Computed values

HSE06 hybrid DFT predicts that Pb5S3Se2 (R-3m) has a computed bandgap energy of 0.80 eV.
r2SCAN meta-GGA predicts that SrAl2Te2Se2 (Pnc2) has an ε(0) of 10.5.
DFT (PBEsol) predicts that MgAuCu2 (I-4m2) has a formation enthalpy of -0.21 eV atom⁻¹.
PET-MAD-S 1.6 (machine-learned potential) predicts that ordered Sr0.5Ca0.5S (R-3m) (+3% biaxial strain in the (10-10) plane) has a volume per atom of 26.4 Å³/atom.
PET-OMat-S (machine-learned potential) predicts that YPd2Al3 (P6/mmm) (+1.5% biaxial strain in the (10-10) plane) has an E_strained − E_unstrained of 5.091 meV/atom and an average in-plane stress (σxx + σyy)/2 (tensile > 0) of 2.996 GPa.
r2SCAN meta-GGA predicts that Cu2CaGeSe4 (I-42m) has a density of 4.813 g/cc, a ⟨dNN⟩ of 2.455 Å, a length of lattice vector a of 6.150 Å, a lattice parameter c of 10.14 Å and a ⟨dNN⟩ (Ca site, 4-fold coordination) of 2.856 Å.
r²SCAN+rVV10 predicts that ThOsH6 (R-3m) has a computed min. direct gap of 2.886 eV.
DD-RSH-CAM gives KCaSb (P4/nmm) a computed min. direct gap of 2.531 eV.